DFT results

The point defect Bᵢ in 4H-silicon carbide (4H polytype, charge state +1) was studied in PBEsol (partly with r2SCAN force constants) + T-matrix (remark: not checked against measurements; the defect's scattering is probably a little low; a charged defect's resonance can depend on the cell's size; from a small supercell, whose images affect the defect strongly), where its frequency of the lowest phonon-scattering resonance, sharp or broad, determined from scattering phase shifts equals 7.0 THz.

Within HSE06 (partly with r2SCAN force constants) + T-matrix, the point defect Pd_Al in aluminum nitride (AlN) (uncharged, 3 unpaired e⁻) (remark: not checked against measurements; leaves out scattering by the defect's spin or reorientation) is found to have a frequency of the lowest phonon-scattering resonance, sharp or broad, determined from scattering phase shifts of 3.4 THz.